1. FePd2 (No. 139), dilute limit of Cu doping: r²SCAN (remark: it replaces Fe) solution energy at the solubility limit 0.07 eV, solute-induced volume change -0.1 Å³ per solute atom
2. La10Si8O3 (No. 191), dilute limit of Al doping: r²SCAN (remark: it replaces Si) solution energy at the solubility limit 0.18 eV, solute-induced volume change 6.8 Å³ per solute atom
3. L12 titanium trialuminide (No. 221), dilute limit of Co doping: r²SCAN (remark: it replaces Al) solution energy at the solubility limit -0.02 eV, solute-induced volume change -7.9 Å³ per solute atom
4. WC-type niobium mononitride (No. 187), dilute limit of Al doping: r²SCAN (remark: it replaces Nb) solution energy at the solubility limit 3.39 eV, solute-induced volume change -3.0 Å³ per solute atom
5. beta-divanadium nitride (No. 162), dilute limit of Sb doping: r²SCAN (remark: it replaces V) solution energy at the solubility limit 4.55 eV, solute-induced volume change 8.7 Å³ per solute atom
6. CuAu-I-type MnIr, dilute limit of Ru doping: r²SCAN (remark: it replaces Ir) solution energy at the solubility limit -0.06 eV, solute-induced volume change -0.6 Å³ per solute atom
7. B33 nickel titanium (No. 63), dilute limit of As doping: r²SCAN (remark: it replaces Ni) solution energy at the solubility limit 1.20 eV, solute-induced volume change 5.0 Å³ per solute atom
8. Sc2RuAl3 (No. 194), dilute limit of La doping: r²SCAN (remark: it replaces Sc) solution energy at the solubility limit 0.63 eV, solute-induced volume change 11.0 Å³ per solute atom
9. Nb2PdS6 (No. 12), dilute limit of Ba doping: r²SCAN+rVV10 (remark: it replaces S) solution energy at the solubility limit 2.35 eV, solute-induced volume change 8.6 Å³ per solute atom
10. L12 Pt3Ag (Pm-3m), dilute Bi solute: r²SCAN (remark: it replaces Ag) solution energy at the solubility limit 0.53 eV, solute-induced volume change 8.0 Å³ per solute atom
11. Mn3Al10 (No. 194), dilute limit of As doping: r²SCAN (remark: it replaces Al) solution energy at the solubility limit 1.47 eV, solute-induced volume change 0.8 Å³ per solute atom
12. beta-Mn3Al9Si, dilute limit of Mg doping: r²SCAN (remark: it replaces Al) solution energy at the solubility limit 0.37 eV, solute-induced volume change 4.8 Å³ per solute atom